{"compound": "bare Mo(110) versus 4H-SiC(0001), with one OH on each top Si atom", "system": "initial uptake of MoF6 with no inhibitor, precursor at 10 Pa", "method": "transition-state theory on r²SCAN+rVV10 (no better than guessing on published processes)", "remark": "this method missed its lab check on sticking probabilities; first steps on ideal surfaces, not a film's selectivity; this approach missed its lab check on selectivity; uptake on Mo(110) may be too high; uptake on hydroxylated SiC may be too high", "orders of magnitude in uptake-rate ratio, Mo(110) over hydroxylated SiC, at 250 °C": 4.2, "orders of magnitude in uptake-rate ratio, Mo(110) over hydroxylated SiC, at 400 °C": 4.3, "orders of magnitude in uptake-rate ratio, Mo(110) over hydroxylated SiC, at 550 °C": 4.3}